Crystal & Case & Theory & Remark & Result \\
\hline
perovskite SrTiO$_3$/CaTiO$_3$ (001) superlattice & 1 and 3 cation planes in turn, stress-free, space group Pmc21, pseudocubic axes a ≤ b, single domain at 0 K and fixed strain & PBEsol & the same calculation in r2SCAN+rVV10 missed its lab check; omits the quantum motion that keeps real SrTiO3 non-polar & permittivity between fields of ±1 MV/cm (normal to the layers) 198; polarization induced by 1 MV/cm (normal to the layers) 17.47 μC/cm²; energy density stored at 1 MV/cm (normal to the layers) 6.12 J/cm³ \\
Ruddlesden-Popper-type Sr$_4$Sn$_3$O$_{10}$ & zero stress, P21/c, ideal RP cell axes a ≤ b, monodomain, 0 K, clamped & LDA & not checked against measurements; the Ruddlesden-Popper cell can't hold tilts that may lower it & permittivity between fields of ±1 MV/cm (along b) 16.6; polarization induced by 1 MV/cm (along b) 1.39 μC/cm²; energy density stored at 1 MV/cm (along b) 0.69 J/cm³ \\
perovskite BaTiO$_3$/BaSnO$_3$ (001) superlattice & 2 and 2 cation planes in turn, stress-free, space group Amm2, pseudocubic axes a ≤ b, single domain at 0 K and fixed strain & LDA & the same calculation in r2SCAN+rVV10 missed its lab check; its symmetry isn't settled & permittivity between fields of ±1 MV/cm (normal to the layers) 30.4; polarization induced by 1 MV/cm (normal to the layers) 2.61 μC/cm²; energy density stored at 1 MV/cm (normal to the layers) 1.30 J/cm³ \\
perovskite BaTiO$_3$/BaZrO$_3$ (110) superlattice & 2 and 2 cation planes in turn, stress-free, space group Pma2, pseudocubic axes a ≤ b, single domain at 0 K and fixed strain & PBEsol & the same calculation in r2SCAN+rVV10 missed its lab check; the cell is polar, so this may be a frozen ferroelectric's response & permittivity between fields of ±1 MV/cm (normal to the layers) 85.8; polarization induced by 1 MV/cm (normal to the layers) 7.51 μC/cm²; energy density stored at 1 MV/cm (normal to the layers) 3.65 J/cm³ \\
MgO:Be (rock salt, 6 Be_Mg in 16 f.u.) & one special quasirandom structure, stress-free geometry, space group P1, pseudocubic a ≤ b ≤ c, mechanically clamped single domain at 0 K & r2SCAN+rVV10 with PBEsol's Born charges and ε∞ & not checked against measurements; the rock-salt cell is probably only metastable; the rock-salt cell is far from its ideal form; r2SCAN+rVV10 misses the rise in permittivity seen in real (Be,Mg)O films & permittivity between fields of ±1 MV/cm (along b) 15.6; polarization induced by 1 MV/cm (along b, in the stiffer sense) 1.28 μC/cm²; energy density stored at 1 MV/cm (along b, in the stiffer sense) 0.64 J/cm³; polarization induced by 1 MV/cm (along b, in the softer sense) 1.31 μC/cm²; energy density stored at 1 MV/cm (along b, in the softer sense) 0.65 J/cm³ \\
perovskite BaZrO3 with 1 Nb for Zr and 1 N for O in 8 formula units & lowest arrangement found, stress-free, space group P4, pseudocubic axes a ≤ b ≤ c, single domain at 0 K and fixed strain & LDA & not checked against measurements & permittivity between fields of ±1 MV/cm (along b) 58.8; polarization induced by 1 MV/cm (along b) 5.12 μC/cm²; energy density stored at 1 MV/cm (along b) 2.52 J/cm³ \\
Ti-site co-substituted BaTiO$_3$ perovskite (1 Ga + 1 Ta, 8-f.u. cell) & lowest-energy configuration found, relaxed at zero stress, space group Cm, pseudocubic axes a ≤ b ≤ c, single domain, clamped, 0 K & PBEsol & the same calculation in r2SCAN+rVV10 missed its lab check; seems to include a switch that may be irreversible; the cell is polar, so this may be a frozen ferroelectric's response & permittivity between fields of ±1 MV/cm (along b) 111; polarization induced by 1 MV/cm (along b, in the stiffer sense) 5.23 μC/cm²; energy density stored at 1 MV/cm (along b, in the stiffer sense) 2.49 J/cm³; polarization induced by 1 MV/cm (along b, in the softer sense) 14.26 μC/cm²; energy density stored at 1 MV/cm (along b, in the softer sense) 5.67 J/cm³ \\
layered perovskite Sr$_5$Ti$_4$O$_{13}$ (Ruddlesden-Popper) with 1 K in place of Sr and 1 Ta in place of Ti for every 2 formula units & lowest-energy ordering found, stress-free, C2 symmetry, axes from the undistorted Ruddlesden-Popper structure (a ≤ b), single-domain clamped crystal at 0 K & PBEsol & the same calculation in r2SCAN+rVV10 missed its lab check; the cell is polar, so this may be a frozen ferroelectric's response & permittivity between fields of ±1 MV/cm (along b) 139; polarization induced by 1 MV/cm (along b) 12.25 μC/cm²; energy density stored at 1 MV/cm (along b) 4.88 J/cm³ \\
perovskite BaZrO3 with 1 Ba for Zr and 1 O vacancy in 8 formula units & lowest arrangement found, stress-free, space group P1, pseudocubic axes a ≤ b ≤ c, single domain at 0 K and fixed strain & LDA & not checked against measurements; the cell is polar, so this may be a frozen ferroelectric's response & permittivity between fields of ±1 MV/cm (along c) 42.9; polarization induced by 1 MV/cm (along c, in the stiffer sense) 3.51 μC/cm²; energy density stored at 1 MV/cm (along c, in the stiffer sense) 1.75 J/cm³; polarization induced by 1 MV/cm (along c, in the softer sense) 3.92 μC/cm²; energy density stored at 1 MV/cm (along c, in the softer sense) 2.03 J/cm³ \\
anatase TiO2 with 1 Pb for Ti and 2 F for O in 16 formula units & lowest arrangement found, stress-free, space group P-4m2, the ideal anatase cell's axes a ≤ b, single domain at 0 K and fixed strain & LDA & the same calculation in r2SCAN+rVV10 missed its lab check & permittivity between fields of ±1 MV/cm (along b) 44.5; polarization induced by 1 MV/cm (along b) 3.85 μC/cm²; energy density stored at 1 MV/cm (along b) 1.92 J/cm³ \\
rutile TiO$_2$ supercell (8 formula units) with 1 Er substituting for Ti and 1 F for O & energetically preferred among the configurations studied, no residual stress, space group No. 8 (Cm), a ≤ b (ideal rutile host axes), monodomain at 0 K with strain held fixed & PBEsol & the same calculation in r2SCAN+rVV10 missed its lab check; functionals disagree on how polar it is; undoped rutile TiO2 comes out much too soft & permittivity between fields of ±1 MV/cm (along b) 67.5; polarization induced by 1 MV/cm (along b, in the softer sense) 5.89 μC/cm²; energy density stored at 1 MV/cm (along b, in the softer sense) 2.90 J/cm³ \\
perovskite CaTiO$_3$ with 1 Ca replaced by Na and 1 Ti by Nb in a supercell of 8 formula units & one special quasirandom structure, stress-free geometry, space group P1, pseudocubic a ≤ b ≤ c, mechanically clamped single domain at 0 K & LDA & the same calculation in r2SCAN+rVV10 missed its lab check; the perovskite cell's tilts and polarity may come from its cation order; the cell is polar, so this may be a frozen ferroelectric's response; r2SCAN+rVV10 overestimates undoped CaTiO3's permittivity & permittivity between fields of ±1 MV/cm (along b) 136; polarization induced by 1 MV/cm (along b, in the stiffer sense) 11.49 μC/cm²; energy density stored at 1 MV/cm (along b, in the stiffer sense) 4.72 J/cm³; polarization induced by 1 MV/cm (along b, in the softer sense) 12.48 μC/cm²; energy density stored at 1 MV/cm (along b, in the softer sense) 5.08 J/cm³ \\